{"compound": "ordered Ge0.25Si0.75O2", "space_group": "No. 10", "method": "r2SCAN", "bulk elastic modulus [GPa]": 296}
{"compound": "NaTlSe2S", "space_group": "Cm", "method": "HSEsol", "m_e* [m₀]": 0.29}
{"compound": "MgTaRh2", "space_group": "No. 123", "method": "LDA", "average DOS within approximately ±0.2 eV of the Fermi level [states/eV per atom]": 0.746, "Fermi velocity averaged over the Fermi surface [10⁵ m/s]": 3.987}
{"compound": "SrCa2O3", "space_group": "Immm", "method": "AK13", "hole effective mass m_h* harmonically averaged over directions [m₀]": 1.555}
{"compound": "Rb4HCl2Br", "space_group": "No. 10", "system": "uniaxial [100] strain of +1%", "method": "r2SCAN", "remark": "without LO-TO splitting", "highest optical phonon frequency at Γ [cm⁻¹]": 446}
{"compound": "AlB4N5", "space_group": "R3m", "system": "at 5 GPa", "method": "r2SCAN", "remark": "without LO-TO splitting", "highest optical phonon frequency at Γ [cm⁻¹]": 1282}
{"compound": "ordered Ge0.5Si0.5O2", "space_group": "No. 65", "method": "CAM-B3LYP", "computed bandgap energy [eV]": 8.56}
{"compound": "RbTaSI4", "space_group": "No. 5", "method": "PET-OMat-S+D3(BJ) (machine-learned potential)", "formation energy from the elements [eV/atom]": -1.11}
{"compound": "AuB3", "space_group": "P-6m2", "system": "on the lattice of IrB3", "method": "PBEsol", "phonon contribution to the basal-plane electrical resistivity at 300 K [μΩ-cm]": 9.885, "phonon contribution to the c-axis resistivity at 300 K [μΩ-cm]": 6.656, "λ_e-ph": 0.158, "electron mean free path λ (300 K) [nm]": 33.06}
{"compound": "ZrTa2Si2", "space_group": "No. 127", "method": "HSE06", "lowest Γ-point phonon frequency excluding acoustic modes (imaginary reported as negative) [cm⁻¹]": 103.2}
{"compound": "SnGe5P6", "space_group": "No. 8", "method": "r2SCAN+D3(BJ)", "remark": "without LO-TO splitting", "highest optical phonon frequency at Γ [cm⁻¹]": 380}
{"compound": "MgZn3O4", "space_group": "I4/mmm", "method": "r2SCAN", "median optical transition energy [eV]": 9.020}
{"compound": "VWSe3Te", "space_group": "P3m1", "system": "on the lattice of TaWSe3Te", "method": "LDA", "magnetization M [μ_B/atom]": 0.12}
{"compound": "B4PNSb2", "space_group": "No. 160", "method": "PET-OMAD-S (machine-learned potential)", "lowest Γ-point phonon frequency excluding acoustic modes (imaginary reported as negative) [cm⁻¹]": -56.92}
{"compound": "TiVNi6", "space_group": "No. 65", "method": "PBEsol", "average DOS within approximately ±0.2 eV of the Fermi level [states/eV per atom]": 0.721, "shear modulus (VRH average) [GPa]": 103.3, "Hill-averaged Young's modulus [GPa]": 269.2, "Poisson's ratio (Voigt–Reuss–Hill average)": 0.303, "polycrystalline longitudinal elastic wave velocity v_l [km/s]": 6.566, "transverse wave speed c_T in a polycrystalline solid [km/s]": 3.490}
{"compound": "YMgGa", "space_group": "No. 186", "system": "4 GPa", "method": "HSE06", "average DOS within approximately ±0.2 eV of the Fermi level [states/eV per atom]": 0.223}
{"compound": "CsLi2P", "space_group": "No. 166", "system": "lattice fixed to that of CsLi2As", "method": "GW (G0W0 from r2SCAN)", "computed bandgap energy [eV]": 1.81}
{"compound": "YRuGa", "space_group": "No. 189", "method": "MS0", "cell volume per atom [Å³ per atom]": 18.4}
{"compound": "LuNi4Sn", "space_group": "No. 216", "method": "PET-OMat-S (machine-learned potential)", "formation energy from the elements [eV/atom]": -0.42}
{"compound": "copper aluminum ditelluride", "space_group": "No. 122", "method": "r2SCAN", "formation energy from the elements [eV/atom]": -0.43}
{"compound": "Cu2InAlSe4", "space_group": "No. 82", "method": "PET-OMAD-S (machine-learned potential)", "cell volume per atom [Å³ per atom]": 22.7}
{"compound": "La6Al2O", "space_group": "No. 225", "method": "HSE06", "cell volume per atom [Å³ per atom]": 29.2}
{"compound": "CdHg2Zn2Se5", "space_group": "No. 160", "method": "B1WC", "computed bandgap energy [eV]": 0.59}
{"compound": "In4GaP3As2", "space_group": "No. 160", "system": "uniaxial [11-20] strain of -1.5%", "method": "PBEsol", "remark": "without LO-TO splitting", "highest optical phonon frequency at Γ [cm⁻¹]": 328}